Computed values

CdMgO$_6$SiSn (space group R3, No. 146), Cu substitutional on Mg, 1 out of 4 by PBEsol -> total spin magnetic moment of the cell 1 μB, largest atomic spin magnetic moment 0.611 μB
NiTe$_4$V (space group P2$_1$/m, No. 11) by PBE -> electronic density of states near the Fermi level (within about 0.4 eV) 0.564 states/eV per atom
BrCo$_2$P (space group P-6m2, No. 187), (11-20) slab, 8.0 Å slab by PBEsol -> surface energy per unit area 0.8 J m⁻²
CdHgTe$_3$Zn (space group Imm2, No. 44), (010) slab, 4.5 Å slab by PBE -> ionisation energy 5.1 eV
InPd$_3$, (100) slab, film thickness ca. 8 Å, Miller indices {110} in the underlying tetragonal lattice, Tl substitution at the outermost In positions by PBE -> WF 4.4 eV
platinum dialuminide (space group I4/mcm, No. 140), (100) slab, 12.2 Å slab by PBEsol (remark: doubtful: it includes the strain energy of another functional's geometry) -> surface energy per unit area 1.5 J m⁻²
silica, (110) slab, approx. thickness 9 Å, Se instead of the outermost O by RPBE -> WF 3.2 eV
Br$_4$Cd$_3$Cl$_2$ (space group P-1, No. 2) by r2SCAN+D3(BJ) -> unit-cell edge length a 6.597 Å, lattice parameter b 6.818 Å, c lattice constant 6.825 Å, ρ 4.852 g/cm3, mean distance to the closest neighbouring atom 2.709 Å, mean interlayer d-spacing 6.178 Å
ZnCdIn4O8 (space group F-43m) by PBEsol -> isotropic shear modulus μ (Hill approximation) 50.54 GPa, E$_{VRH}$ 135.8 GPa, frequency of the highest optical mode at Γ in the computed cell 615.1 cm⁻¹, mixing enthalpy with respect to Fd-3m CdIn$_2$O$_4$ and Fd-3m ZnIn$_2$O$_4$ 10.52 meV/atom, isotropic Poisson ratio (VRH) 0.343, aggregate compressional wave velocity V$_P$ 5.584 km s⁻¹
germanium monosulfide, Sb substitutional on S in a sheet, Sb doping level: 25% by MS2 -> computed widest gap in the density of states around E$_F$ 0.415 eV, computed energy gap between occupied and unoccupied states 0.000 eV
Al$_5$Fe$_2$Ni$_3$ (space group C2/m, No. 12) by PET-OMat-S (machine-learned potential) (remark: without LO-TO splitting) -> highest-frequency Γ mode without LO–TO splitting 369 cm⁻¹
Co3PtSi4 (space group R3) by r²SCAN -> electronic density of states near the Fermi level (within about 0.4 eV) 0.348 states/eV per atom
rock-salt cadmium oxide by PBE+D3(BJ) (remark: doubtful: it includes the strain energy of another functional's geometry) -> heat of formation -1.1 eV/atom; vs experiment: formation enthalpy -258.2 kJ/mol (fcc, 298 K)
Ag2ZnSiO4 (space group Pc), Ge substituting for Si, 1 in 4 by r²SCAN -> substitution energy E$_{sub}$ 3.6 eV
ordered InP$_{0.4}$Sb$_{0.6}$ (space group Imm2, No. 44), (100) slab, 8.9 Å slab by PBEsol -> electron affinity (EA) 3.9 eV
Pt2GeSi (space group Pmma) by PBEsol -> average volume per atom 15 Å^3/atom
ordered CdSe$_{0.5}$Te$_{0.5}$ (space group R3m, No. 160) by HSE06@PBE -> computed widest gap in the density of states around E$_F$ 1.022 eV, computed energy gap between occupied and unoccupied states 1.022 eV
Al$_2$GaInN$_4$ (space group I-4, No. 82), (100) slab, 9.1 Å slab by PBE (remark: doubtful: it includes the strain energy of another functional's geometry) -> surface energy per unit area 2.4 J m⁻²
AuCu$_3$Sn$_4$ (space group P2/m, No. 10), neutral Au vacancy, 32-atom supercell, elemental reference states by PBE -> energy of formation 0.9 eV
AsNiP (space group Pca2$_1$, No. 29), (010) slab, 16.7 Å slab by r²SCAN -> WF 4.9 eV
Sc2O3 (space group P-3m1), (0001) surface, 5.5 Å film by HSE06 -> electron affinity (EA) 2.5 eV
CoMnPd$_2$ (space group Pmmm, No. 47), (110) slab, 8.9 Å slab by PBE -> net spin moment 1.6 μB per atom
FeNi (space group Cccm, No. 66), (001) slab, 3.7 Å slab by PBE -> net spin moment 1.8 μB per atom
S$_3$SeTaW (space group P3m1, No. 156), neutral Cu interstitial, 36-atom supercell, elemental reference states by PET-MAD-S 1.6 (machine-learned potential) (remark: doubtful: it includes the strain energy of another functional's geometry) -> energy of formation 1.0 eV